Calculated properties

Ba4SrGe2N6 (Cc), gap: HSE06, wavelength: 193, period: 100, width: 30, height: 150 by Meep, on r2SCAN with the gap of HSE06 => wire-grid extinction ratio (ER) at λ = 193 nm 43.7 dB, pass-axis transmittance of the wire grid at 193 nm 27 %
WTeI (F-43m), start: r²SCAN, carriers: electrons by G0W0@r2SCAN => electron effective mass m* from single-shot GW along the axis of smallest mass 1.46 m₀, largest principal electron effective mass (G₀W₀) 1.46 m₀, assured electron DOS mass mde from one-shot GW 3.67 m₀, n-type Fermi surface complexity factor Nv*K* from G0W0 4, assured electron complexity factor (G0W0) 4
Rh2WO6 (P42/mnm) by r2SCAN+U => optical permittivity ε_opt 10.44, frequency of the lowest-lying optical mode 94 cm-1, highest zone-centre vibrational frequency including the LO shift 829 cm-1, refractive index for light polarised along the slowest principal axis 3.36, largest principal component of the Born dynamical charge on tungsten 9.81 e
AgMg2InSe4 (Cm), (31-1) surface by r2SCAN+rVV10 => surface energy γ 0.55 J/m²
Mo2SiSe4S2 (P-3m1), temperature: 300 by r2SCAN+rVV10 => c-axis phonon thermal conductivity κph at T = 300 K (Boltzmann transport equation, r²SCAN meta-GGA) 1.10 W/(m·K)
LaSn6Ru3IrTe6 (R-3) by r²SCAN => maximum directional lattice thermal conductivity at 300 K from the Boltzmann transport equation with r2SCAN 0.89 W/(m·K)
BaCu6O4 (P4122), temperature: 300 by Boltzmann equation in PET-MAD, on a structure that the potential relaxed and DFT didn't => MLIP-BTE fraction of phonon thermal conductivity arising from intermode tunneling at 300 K 43.41 %, fraction of the scattering of heat-carrying phonons arising from four-phonon (4ph) processes at 300 K in a Boltzmann transport calculation with a machine learning interatomic potential (MLIP) 13.7 %, phonon mean free path at 50% cumulative lattice thermal conductivity at 300 K (BTE, machine-learning potential) 4.6 nm, lattice contribution to the a-axis thermal conductivity at 300 K (MLFF + BTE) 0.70 W/(m·K), lattice thermal conductivity κb at 300 K from BTE calculations with an ML potential 0.70 W/(m·K), lattice thermal conductivity along the c axis at 300 K (BTE, MLIP) 0.90 W/(m·K)
Rb2UWSb2O12 (C2/m), element: Rb by r2SCAN, harmonic => square root of the one-axis MSD of rubidium atoms at 298 K calculated with the r²SCAN functional 0.278 Å